Calculated properties

With DFT-r2SCAN, we obtain for Ru on a Si site at the Σ5 (310)[001] symmetric tilt grain boundary of CaF2-type NiSi2 (Si-site substitution at the loosest site, GB area per solute 0.92 nm²) (remark: not checked against measurements) a solute binding energy relative to a substitutional site in bulk NiSi2, negative if bound of -0.44 eV.